First-principles data

Q: What does transition-state theory on CCSD(T)//PBE0-D3(BJ) give for the gas-phase reaction Sc(OEt)3 → Sc(OH)(OEt)2 + C2H4 (remark: not checked against measurements)?
A: The log10(k∞/s⁻¹) at 200 °C is -18.2, the log10(k∞/s⁻¹) at 300 °C is -12.6 and the log10(k∞/s⁻¹) at 400 °C is -8.7.

Q: What does harmonic transition-state theory on r²SCAN+rVV10//rev-vdW-DF2 give for Al(N(CH₃)₂)F* and F* formation from Al(N(CH₃)₂)F₂* on the NiAl(110) surface terminated by aluminum and nickel (remark: the same calculation in rev-vdW-DF2 missed its lab check on barriers)?
A: The log10 of the rate constant of the forward reaction in s⁻¹ at 200 °C is 3.7, the log10 of the rate constant of the forward reaction in s⁻¹ at 300 °C is 5.4, the log10 of the rate constant of the forward reaction in s⁻¹ at 400 °C is 6.6, the 300 °C reverse rate constant per site at unit coverages, log10(k/s⁻¹) is 11.9 and the log10 of the reactive sticking coefficient at 300 °C is 0.0.

Q: What does r2SCAN give for a metal–insulator–metal stack of a-SiO₂ between Ru(0001) electrodes, with 1.1 more O atoms per nm² (interface-2) (remark: one small model of the interface; the same calculation in HSE06 failed its lab check on electron barriers)?
A: The hole injection barrier from the electrode Fermi level into the oxide valence band is 3.38 eV.

Q: What does RPBE//r²SCAN+rVV10 give for the reaction 1/2 Cl2(g) → Cl(surface) on initially bare Ru(0001), after adsorbing 4.0 Cl per nm² (0.76 nm² cell) (remark: r2SCAN+rVV10 missed its lab check)?
A: The mean reaction energy between zero coverage and this coverage is -2.03 eV and the incremental reaction energy, averaged from 1.3 per nm² up to this coverage is -2.02 eV.

Task: estimate the ωB97M-V//ωB97X-D3(BJ) result for Zn(O₂CH)(g) + e⁻ → Zn(g) + O₂CH⁻(g) (remark: not checked against measurements).
Answer: thermochemical threshold at 0 K -1.33 eV

Task: estimate the transition-state theory on HSE06-D3(BJ)//r²SCAN+rVV10 result for the reaction [C6H5S]* + Mo(CO)6 → [C6H5S]Mo(CO)5* + CO at a full inhibitor layer of benzenethiol (bound by PhSH + NH2* → C6H5S* + NH3; 3.4 per nm²) on amorphous Si3N4 with 4.3 NH2 and 4.3 NH per nm² (1.16 nm² cell, gas at 10 Pa) (remark: not checked against measurements; an unconfirmed saddle; its edge-sharing tetrahedra may be unusually reactive; one patch of a glass that a learned potential made; the separated products may be too high; the slab has a lower form; with estimated vibrations).
Answer: log10 of the net rate per site in s⁻¹ at 150 °C, for this reaction in the absence of competing ones -29.3, log10 of the net rate per site in s⁻¹ at 250 °C, for this reaction in the absence of competing ones -23.7 and log10 of the net rate per site in s⁻¹ at 350 °C, for this reaction in the absence of competing ones -20.0

Q: What does r²SCAN+rVV10//rev-vdW-DF2 give for the reaction N(CH3)2* → CH3NCH2* + H* on Co/Si-terminated CoSi(100) (remark: the same calculation in rev-vdW-DF2 missed its lab check; the slab's lower magnetic state isn't used)?
A: The transition-state energy relative to the adsorbed reactant is 0.74 eV.

Task: estimate the ωB97M-V//ωB97X-D3(BJ) result for gaseous GeMe3(tBu) (name: (tert-butyl)trimethylgermane) (remark: not checked against measurements).
Answer: first vertical ionization energy 8.98 eV and first adiabatic ionization energy 7.97 eV

Q: What does B2GP-PLYP-D3(BJ)//ωB97X-D3(BJ) give for the gas-phase dissociation SiF2(OtBu) → SiF(OtBu) + F (remark: not checked against measurements)?
A: The energy required to break the bond at T = 0 K is 4.53 eV.

Q: What does transition-state theory on HSE06-D3(BJ)//r²SCAN+rVV10 with a ωB97M-V cluster correction give for the reaction Si2H6(g) → SiH3* + SiH3* (dissociative adsorption; SiH3 goes to the As atom and SiH3 to the Si atom) at the two atoms of one dimer (bare Si and bare As) on otherwise hydrogen-terminated Si(001) 2x1 surface (slab model with a 2.36 nm² lateral cell) (remark: r2SCAN+rVV10 missed its lab check on barriers)?
A: The log₁₀ of the rate of crossing the barrier from the gas, per free site, in s⁻¹, at p = 1 Torr and T = 400 °C is 1.0, the log₁₀ of the rate of crossing the barrier from the gas, per free site, in s⁻¹, at p = 1 Torr and T = 600 °C is 1.4, the log₁₀ of the rate of crossing the barrier from the gas, per free site, in s⁻¹, at p = 1 Torr and T = 800 °C is 1.7, the log₁₀ of the rate of crossing the barrier from the gas, per free site, in s⁻¹, at p = 1 Torr and T = 1000 °C is 2.0, the log10 k_ads→TS (k in s⁻¹) at 400 °C is 8.2 and the log10 k_ads→TS (k in s⁻¹) at 600 °C is 9.2.

Task: estimate the r²SCAN+rVV10 result for a full inhibitor layer of pyrrole (bound by pyrrole + OH* → C4H4N* + H2O) on a-SiO₂ with a surface OH coverage of 4.1 per nm² (2.8 molecules per nm² in a 1.45 nm² surface cell) (remark: one patch of a glass that a learned potential made; the full layer is unfavourable at 200 °C and 100 Pa; the slab has a lower form; this layer may not form).
Answer: average N-Si distance in the surface bonds 1.72 Å, mean charge of a molecule's largest adsorbed fragment from Bader analysis -0.80 e and difference in cell dipole moment, inhibited minus uninhibited surface (positive if its positive end points outward) 0.01 e Å

Q: What does r²SCAN with semicore states give for an O atom (bonded to 1 Ga and 2 Zn at 1.83 to 1.97 Å) in a-InGaZnO₄ at a low density of 4.75 g/cm³ (defect-free quenched configuration #3) (remark: such values missed their lab check; a learned potential made the glass)?
A: The ¹⁷O quadrupole coupling constant (C_Q) is 5.29 MHz.

Q: What does r²SCAN+rVV10 give for Si(100) 2×1 with both atoms of every dimer bearing one H, and Cl in place of 0.8 H per nm² (periodic surface cell, 1.18 nm² in area) (remark: from a provisional projection)?
A: The arithmetic mean of the Cl-Si ICOHP over added Cl atoms bonded to 1 Si is -6.87 eV and the mean ICOBI per Cl–Si bond, added Cl with 1 Si neighbors is 0.87.

Q: What does HSE06 ΔSCF on r²SCAN+rVV10 geometries give for an O atom (in CH3O3S; bonded to S, and to Hf of the surface; one of 2 alike) of reacted MeSO3H (split into CH3O3S (on Hf) and H (on O)) on (1̄11)-oriented monoclinic HfO₂ after surface hydroxylation (2.3 × 10¹⁴ terminal and 2.3 × 10¹⁴ bridging OH groups/cm²) (at a coverage of 0.76/nm²) (remark: not checked against measurements; other products may be lower)?
A: The O 1s core-electron binding energy (CEBE) shift referenced to O attached to S in an isolated CH3SO3H molecule is -1.49 eV.

Q: What does rev-vdW-DF2//r²SCAN+rVV10 give for the reaction Al(acac)* + 2 F* → Al vacancy + AlF2(acac)(g) at a top Al atom (originally bonded to 5 F) on α-AlF₃, (112̄0) surface (periodic surface cell, 1.39 nm² in area) (remark: not checked against measurements)?
A: The ΔE_des of the etch product is 3.79 eV.

Task: estimate the RPBE//rev-vdW-DF2 result for the reaction Ti(N(CH3)2)2* → Ti(N(CH3)2)* + N(CH3)2* on Al-terminated γ-TiAl(110) (remark: may include the slab's own magnetism).
Answer: transition-state energy relative to the adsorbed reactant 1.18 eV